Computed values

## cubic Au(100) grown on tetragonal NdSF(001)
r²SCAN+rVV10 results
remark: this method failed a lab check: work of separation
work of separation W_sep: 0.954 J/m^2

## hexagonal K₃P(10-10) grown on cubic GaAs(110)
r²SCAN+rVV10 results
work of separation W_sep: 0.544 J/m^2
shortest nearest-neighbor distance across the interface: 2.48 Å
interfacial dipole: -2.54 eV

## amorphous Ta₀.₆Hf₀.₄O₂.₃–GaN interface
r2SCAN results
remark: a learned potential made the glass
dielectric film density: 7.55 g/cm³
relative permittivity of the insulating film at optical frequencies: 4.01

## AuGa₂ contact on GaSb(110)
r²SCAN with HSE06 band edges results
remark: this method failed a lab check: a barrier's change between two contacts on one III–V crystal; this method failed a lab check: a barrier's change between two nitrides or other such compounds on Si or Ge
n-type SBH: 0.411 eV
p-type SBH: 0.126 eV